Computed values

ZnPt$_5$Fe$_2$ (I4/mmm)
functional: r²SCAN
formation energy: -0.37 eV/atom

Ni$_2$Co$_5$Ge$_4$ (P3m1)
functional: r²SCAN
formation energy: -0.07 eV/atom

Ge$_2$H$_{12}$B$_2$N$_2$ (P2$_1$/c)
functional: rSCAN
remark: doubtful: it includes the strain energy of another functional's geometry
formation energy: -0.16 eV/atom

Pt$_2$Mo$_2$Se$_5$Te$_3$ (P3m1)
functional: r2SCAN+rVV10
formation energy: -0.30 eV/atom

In$_3$Te$_2$S$_2$ (C2/m)
functional: GGA-PBEsol
formation energy: -0.39 eV/atom

PbGeSO$_6$ (P312)
functional: r²SCAN
formation energy: -1.32 eV/atom

Ti2Nb2AgCu5 (P4mm)
functional: r²SCAN
formation energy: 0.05 eV/atom

YCa$_3$ (Cmmm)
functional: r²SCAN
formation energy: 0.09 eV/atom

Ru$_2$BaGeP (I4mm)
functional: PET-OMAD-S (machine-learned potential)
formation energy: -0.71 eV/atom

AlZnCuSe$_3$ (Cm)
functional: SevenNet-l3i5 (machine-learned potential)
formation energy: -0.66 eV/atom

MoAg$_2$LiO$_3$F$_3$ (R3)
functional: optB88-vdW
remark: doubtful: it includes the strain energy of another functional's geometry
formation energy: -2.00 eV/atom

GaMnNO (Pca2$_1$)
functional: GGA-PBEsol
remark: not the ground state
formation energy: -0.89 eV/atom

Zn$_2$Ge (Fm-3m)
functional: GGA-PBEsol
formation energy: 0.09 eV/atom

HfRh2Cu (P4/mmm)
functional: RPA@r2SCAN
formation energy: -0.67 eV/atom

Sc$_5$Sb (Cmmm)
functional: optB88-vdW
remark: doubtful: it includes the strain energy of another functional's geometry
formation energy: -0.33 eV/atom

CdGeIn2O5 (P3m1)
functional: RPA@r2SCAN
formation energy: -1.30 eV/atom

C2H8IN (C2/m)
functional: N12
remark: doubtful: it includes the strain energy of another functional's geometry
formation energy: -0.27 eV/atom

Hf4ZrMn5 (P4/mmm), spins ferromagnetic
functional: WC
remark: doubtful: it includes the strain energy of another functional's geometry
formation energy: -0.12 eV/atom

PdPt3Si4 (P-1)
functional: rMS-RPBEl
remark: doubtful: it includes the strain energy of another functional's geometry
formation energy: -0.66 eV/atom

Sn$_3$Hg$_3$S$_2$Te$_4$ (P4mm)
functional: DFT-LDA
remark: doubtful: it includes the strain energy of another functional's geometry
formation energy: -0.21 eV/atom

Ta2Se5 (C2/c)
functional: r²SCAN
formation energy: -0.66 eV/atom

Pd$_5$PtAs (P4/mmm)
functional: HSE
remark: doubtful: it includes the strain energy of another functional's geometry
formation energy: -0.33 eV/atom

Cu$_2$MoTaTi$_2$ (P4mm)
functional: PET-OMat-S (machine-learned potential)
formation energy: -0.15 eV/atom

Ru$_4$Fe$_5$Si$_3$ (Imm2)
functional: r²SCAN
formation energy: -0.37 eV/atom